First-principles data

[r2SCAN] amorphous In-Ga-Zn-O (In:Ga:Zn = 1:3:6), Zn atom (bonded to 4 O; to 5 O without the defect; 3.38 Å from the defect) at interstitial H (charge -1; as H on metal; nearest metals Zn at 1.7 Å, Zn at 1.7 Å, Ga at 2.9 Å, Zn at 3.1 Å and Ga at 3.4 Å) (remark: not checked against measurements; a learned potential made the glass; usually not the lowest form at this charge; without the cell's charged background, about 0.2 eV higher per unit of positive charge; with the core hole its sign may differ): initial-state zinc 1s core-electron binding energy minus its mean value in the film without defects = -0.41 eV, defect-induced initial-state shift in the Zn 1s binding energy of the same atom = 0.07 eV
[DD-r2SCAN] calcium fluoride CaF2 (No. 225), Mg–vacancy complex (MgCa–VCa), lowest-energy structure on the migration pathway (remark: not checked against measurements): lowest principal elastic dipole moment at charge -2 and E_F = E_v (positive sign: defect expands the lattice) = 3.3 eV, intermediate principal double-force moment of the defect (elastic dipole, positive = expansive), charge -2, Fermi level at the top of the valence band = 5.3 eV, highest principal component of the elastic dipole tensor, P_max (charge state -2, Fermi level at the valence band maximum, positive for expansion of the host) = 7.7 eV
[r2SCAN] α-SnO (No. 129), In–N complex (InSn–NO), charge -1, Cs symmetry, local vibrational mode: the 2nd highest of 2, mainly a stretch of Sn-N (remark: its lab check passed, but had no case like this; may lie within the host's longitudinal optical band): harmonic wavenumber ν̃ = 566 1/cm, ν̃_harm (¹⁴N → ¹⁵N at the defect's N) = 554 1/cm
[r2SCAN] Os-Al compound Os2Al3 (No. 139), unsupported 0.88-nm-thick nanosheet with (110) faces, made, 4-layer slab at 300 K, current in the [1-10] direction, from site projections within atomic spheres: ballistic conductance projected onto layer 1 from the top (Al + Os), normalized to the total = 34.0 %, ballistic conductance projected onto layer 2 from the top (Al + Os), normalized to the total = 16.0 %
[PBEsol at r2SCAN's lattice] hexagonal GeO2, P at the Ge position (PGe), charge +1, C2 symmetry, local vibrational mode: the 3rd highest of 9 (remark: its lab check passed, but had no case like this): harmonic wavenumber ν̃ = 1044 1/cm
[HSE06 ΔSCF on r2SCAN+rVV10 geometries] β-Si3N4(0001) surface with 6.0 F and 6.0 NH per nm², Cl atom (bonded to Al; one of 3 alike) of intact adsorbed AlCl3, coverage 0.67 × 10¹⁴ cm⁻² (remark: not checked against measurements): Cl 2p3/2 BE shift (reference: Cl attached to Al in AlCl3 vapor) = -1.82 eV
[r2SCAN+rVV10] Pca2_1 Hf0.5Zr0.5O2:(La,Gd) with 6.25% La and 6.25% Gd on the cation sublattice and 3.12% charge-compensating V_O on the O sublattice, unstressed, one Hf14Zr14La2Gd2O62 special quasi-random structure, single-domain, long axis labelled 1, positive 3 along the polarization relative to the fluorite parent phase (remark: not checked against measurements): e33 = -1.02 C/m², e31 = -0.57 C/m², e32 = -1.08 C/m², e15 = 0.14 C/m², e24 = 0.69 C/m²
[LAK on r2SCAN geometries] amorphous Ga-Zn oxide (Ga:Zn = 2:1), O atom (bonded to 2 Ga and 1 Zn; 3.57 Å from the defect) at interstitial H (charge +1; as a hydroxyl; nearest metals Zn at 2.4 Å, Zn at 2.5 Å, Ga at 2.6 Å, Zn at 2.7 Å and Ga at 3.0 Å) (remark: such values missed their lab check; a learned potential made the glass; includes a lasting rearrangement of the glass; the sign means little, as η is near 1): nuclear quadrupole coupling constant C_Q of ¹⁷O = -4.91 MHz